zirconium nickel tin (space group P-62m); DFT (r2SCAN); density of states within about 0.2 eV of the Fermi level: 0.364 states/eV per atom
Cd6S3Se2Te (space group Cm); PBE+D4; mean electron effective mass: 0.08 electron masses
Pd5Co3Ni2 (space group Cmmm); MACE-MPA-0 (machine-learned potential) (remark: without LO-TO splitting); highest zone-center phonon frequency: 208 cm⁻¹
Co (space group Fm-3m), +1.5% uniaxial strain along [111], other dimensions held; DFT (r2SCAN); net magnetic moment: 1.9 μB per atom [observed: unstrained Co (fcc, Fm-3m): saturation moment per atom = 1.75 μB (0 K)]
Ga3AlP3As (space group Cm), +1.6% biaxial strain in the (001) plane; PET-OMAD-S+D3(BJ) (machine-learned potential); volume: 21 Å³ per atom
hexagonal zinc sulfide, -2.4% biaxial strain in the (11-20) plane; DFT-PBE; strain normal to the (11-20) plane: 2.099 %
Pb2ScTaS6 (space group Pmna); PET-OMAD-S (machine-learned potential); volume: 22 Å³ per atom
SrMnB3O7 (space group Cmme); PBE+U; largest spin moment on one atom: 3.880 μB